Computed values

SrSnI2 (space group P-3m1) / SevenNet-l3i5 (machine-learned potential) / C44: 3.79 GPa / isotropic Poisson ratio (VRH): 0.354 / polycrystalline P-wave velocity: 2.590 km s⁻¹ / isotropic aggregate VS: 1.230 km s⁻¹ / Debye temperature from elastic constants: 113.5 K
Cd₅HgS₂Se₄ (space group P3m1) / PET-OMat-S (machine-learned potential) / C44: 13.90 GPa / isotropic Poisson ratio (VRH): 0.350 / polycrystalline P-wave velocity: 3.492 km s⁻¹ / isotropic aggregate VS: 1.677 km s⁻¹ / Debye temperature from elastic constants: 183.1 K